Y₃Ge₅Br(010) surface (space group Cmcm, No. 63) | r2SCAN+rVV10 | work function φ: 3.31 eV
Ni3Sn (space group P63/mmc), (11-20) surface, no spin | DFT (r2SCAN) | work function φ: 4.27 eV
Ti₃Ge(100) surface (space group I4/mmm, No. 139) | DFT (r2SCAN) | work function φ: 3.96 eV
La₂Ir(0001) surface (space group P-3m1, No. 164) | DFT (r2SCAN) | work function φ: 2.64 eV
SrPt₅Ge₂(103) surface (space group Immm, No. 71) | DFT (r2SCAN) | work function φ: 4.25 eV
Mg₃Ni₂(210) surface (space group P4₁32, No. 213), spin-unpolarized | DFT (r2SCAN) | work function φ: 3.47 eV
NaPa₃P₄(0001) surface (space group R-3m, No. 166) | DFT (r2SCAN) | work function φ: 2.00 eV
MoFeSi(110) surface (space group F-43m, No. 216), spin-unpolarized | DFT (r2SCAN) | work function φ: 4.53 eV
Re₃MnGa₂Al₂Si₄(100) surface (space group P4mm, No. 99), spin-unpolarized | DFT (r2SCAN) | work function φ: 4.23 eV
Sc₂Cu₂Ag(112) surface (space group I4/mmm, No. 139) | DFT (r2SCAN) | work function φ: 3.29 eV
ScGeO(100) surface (space group P4/nmm, No. 129) | DFT (r2SCAN) | work function φ: 3.78 eV
Fe₃Co(112) surface (space group P4/mmm, No. 123) | DFT (r2SCAN) | work function φ: 4.23 eV
ordered TaCoGe₀.₅Si₀.₅(013) surface (space group P2₁/m, No. 11), spin-unpolarized | DFT (r2SCAN) | work function φ: 4.47 eV
CaCu5-type ThFe₅(20-21) surface | DFT (r2SCAN) | work function φ: 3.65 eV
NaNb2O4 (space group Pnnm), (100) surface | DFT (r2SCAN) | work function φ: 1.57 eV
Pt₂PdSi(110) surface (space group Pnma, No. 62) | DFT (r2SCAN) | work function φ: 5.28 eV
Sc₂Sn₃Bi(116) surface (space group I4₁/amd, No. 141) | DFT (r2SCAN) | work function φ: 4.16 eV
Y₂NiSi₃Se(010) surface (space group Cmcm, No. 63), spin-unpolarized | DFT (r2SCAN) | work function φ: 5.68 eV
Cu₆GaGe(12-38) surface (space group R-3m, No. 166) | DFT (r2SCAN) | work function φ: 4.64 eV
Sc₂TiN₃(10-1) surface (space group C2/m, No. 12) | DFT (r2SCAN) | work function φ: 2.39 eV
TaAlSi(010) surface (space group Fdd2, No. 43) | DFT (r2SCAN) | work function φ: 3.90 eV
LaRh₂P₂(111) surface (space group P4/nmm, No. 129) | DFT (r2SCAN) | work function φ: 3.94 eV
V₅Si₁₆(001) surface (space group C2, No. 5) | DFT (r2SCAN) | work function φ: 4.39 eV
Sc2Hf2ZrN5 (space group I4/mmm), (110) surface | DFT (r2SCAN) | work function φ: 2.08 eV